Simulation summary

When the (100) surface of Cs2PbCdO4 [I-4, tetragonal] is calculated with DFT-r2SCAN, the ionization energy is 5.53 eV. We ran DFT-r2SCAN on the (103) surface of Ni3Pd4 [I4/mmm, tetragonal] and found that its work function is 4.56 eV. We ran DFT-r2SCAN on the (01-12) surface of Y2Mn3Ni [R-3m, rhombohedral] and found that its surface energy is 1.51 J/m². When La6Cr6O17 [C2, monoclinic] is calculated with r2SCAN+U, the density is 6.68 g/cm³ and the energy above competing phases is 41 meV/atom. We ran r2SCAN+rVV10 on BiPtS3 [P4/nmm] and found that its formation energy is -0.10 eV per atom. When La2SiN2S2 [P-1] is calculated with r2SCAN+rVV10, the calculated least direct gap is 2.64 eV. We ran DFT-r2SCAN on PdHfO4 [P2/m, monoclinic] and found that its calculated least direct gap is 0.47 eV. We ran DFT-r2SCAN on the (010) surface of Y3CuTe5 [Pbam, orthorhombic] and found that its surface energy is 0.22 J/m². When V3Al [Pm-3n] is calculated with r2SCAN+rVV10, the volume is 13.7 Å³ per atom. We ran diffusion Monte Carlo on cohesion (with LDA's fixed nodes) on Al3O3N [R-3m] and found that its cohesive energy by diffusion Monte Carlo is 6.20 eV per atom. When RuSnSi2As5 [Pca2_1, orthorhombic] is calculated with r2SCAN+rVV10, the formation energy is -0.11 eV per atom. We ran DFT-r2SCAN on Mn2MoSi [Fm-3m, cubic] and found that its bulk modulus is 285 GPa.